Simulation summary

zinc blende GaN(110) slab [#216], thickness t = 9.7 Å by BLYP => electron affinity χ 4.13 eV [measured: GaN (P63mc): electron affinity = 4.1 eV (n-type)]